- Si(110), with one H on each top Si atom, ordered monolayer of the alkyne C14H26 (Si-H* + R-C≡CH → Si-CH=CHR*, R = dodecyl), 4.79 molecules per nm², 2 per cell: BEEF-vdW on rev-vdW-DF2 geometries (remark: not checked against measurements) energy change per molecule on reaction of the gas with the uncoated surface (negative if energy is released) -2.49 eV
- bare MgO(100), ordered monolayer of the thiol C10H5F17S (R-SH → RS* + H*, R = 1H,1H,2H,2H-perfluorodecyl, H* on a surface anion), 3.79 molecules per nm², 2 per cell: BEEF-vdW on rev-vdW-DF2 geometries (remark: not checked against measurements; protons moved, so the layer isn't quite the equation's product) energy change per molecule on reaction of the gas with the uncoated surface (negative if energy is released) -1.29 eV
- adsorbate-free TiN(100), ordered monolayer of the carboxylic acid C12H25NO2 (R-COOH → RCOO* + ½ H2, R = 11-aminoundecyl), 4.48 molecules per square nanometre, with 2 in the computational cell: BEEF-vdW on rev-vdW-DF2 geometries (remark: not checked against measurements) energy change per molecule on reaction of the gas with the uncoated surface (negative if energy is released) -2.89 eV, bare-surface work function Φ$_0$ 3.14 eV
- bare Mo(110), ordered monolayer of the alcohol C4H10O (R-OH → RO* + ½ H2, R = butyl), 4.09 molecules per nm², 2 per cell: r2SCAN+rVV10 on rev-vdW-DF2 geometries (remark: not checked against measurements) energy change per molecule on reaction of the gas with the uncoated surface (negative if energy is released) -2.06 eV, bare-surface work function Φ$_0$ 4.77 eV
- bare Al(111), ordered monolayer of the carboxylic acid C7H5F9O2 (R-COOH → RCOO* + ½ H2, R = 1H,1H,2H,2H-perfluorohexyl), 2.42 molecules per nm², 1 per cell: r2SCAN+rVV10 on rev-vdW-DF2 geometries (remark: not checked against measurements; a thicker slab binds a little more weakly) energy change per molecule on reaction of the gas with the uncoated surface (negative if energy is released) -2.28 eV
- (111) face of bare silver, ordered monolayer of the thiol C11H24OS (R-SH → RS* + ½ H2, R = 11-hydroxyundecyl), 4.63 molecules per square nanometre, with 1 in the computational cell: rev-vdW-DF2 (remark: not checked against measurements; without the metal adatoms that real thiolates bind) energy change per molecule on reaction of the gas with the uncoated surface (negative if energy is released) -1.66 eV, ΔE$_{rxn}$ per unit area (vs uncoated surface + gas, negative if exothermic) -7.7 eV/nm²
- bare W(110), ordered monolayer of the carboxylic acid C7H5F9O2 (R-COOH → RCOO* + ½ H2, R = 1H,1H,2H,2H-perfluorohexyl), 3.54 molecules per nm², 1 per cell: BEEF-vdW on rev-vdW-DF2 geometries (remark: not checked against measurements; a carboxylate has bent over, and binds through its carbon too) energy change per molecule on reaction of the gas with the uncoated surface (negative if energy is released) -2.10 eV
- diamond(111), with one H on each top C atom, ordered monolayer of the alkene C12H7F17 (C-H* + R-CH=CH2 → C-CH2CH2R*, R = 1H,1H,2H,2H-perfluorodecyl), 3.65 molecules per nm², 2 per cell: BEEF-vdW on rev-vdW-DF2 geometries (remark: not checked against measurements) energy change per molecule on reaction of the gas with the uncoated surface (negative if energy is released) -0.71 eV
- (111) face of bare platinum, ordered monolayer of the phosphonic acid C8H19O3P (R-PO(OH)2 → RPO3* + H2, R = octyl), 3.75 molecules per square nanometre, with 1 in the computational cell: BEEF-vdW on rev-vdW-DF2 geometries (remark: not checked against measurements) energy change per molecule on reaction of the gas with the uncoated surface (negative if energy is released) 0.17 eV, bare-surface work function Φ$_0$ 5.92 eV
- adsorbate-free GaN(10-10), ordered monolayer of the thiol C12H23F3S (R-SH → RS* + H*, R = 12,12,12-trifluorododecyl, H* on a surface anion), 2.43 molecules per square nanometre, with 2 in the computational cell: rev-vdW-DF2 (remark: not checked against measurements) energy change per molecule on reaction of the gas with the uncoated surface (negative if energy is released) -3.61 eV, ΔE$_{rxn}$ per unit area (vs uncoated surface + gas, negative if exothermic) -8.8 eV/nm²
- bare monoclinic ZrO2(001), ordered monolayer of the thiol C10H5F17S (R-SH → RS* + H*, R = 1H,1H,2H,2H-perfluorodecyl, H* on a surface anion), 1.86 molecules per nm², 1 per cell: BEEF-vdW on rev-vdW-DF2 geometries (remark: not checked against measurements; the surface may rebuild to a lower form) energy change per molecule on reaction of the gas with the uncoated surface (negative if energy is released) -1.88 eV
- bare Au(111), ordered monolayer of the phosphonic acid C12H11O3P (R-PO(OH)2 → RPO3H* + ½ H2, R = biphenyl-4-yl), 4.58 molecules per nm², 2 per cell: r2SCAN+rVV10 on rev-vdW-DF2 geometries (remark: not checked against measurements; without the herringbone reconstruction) energy change per molecule on reaction of the gas with the uncoated surface (negative if energy is released) -1.30 eV, bare-surface work function Φ$_0$ 5.29 eV